First-principles data

an N dangling bond (backed by two Si) near the interface of SiO2 on Si3N4, 4.9 Å into the amorphous Si3N4 from interface 1, total charge +1, reaction: N-H → bare N + H on a nearby anion by r2SCAN (remark: one path at one site in one model; not checked against measurements) => energy of the transition state relative to the neutral passivated site alone and a hole at the valence edge of amorphous Si3N4 2.41 eV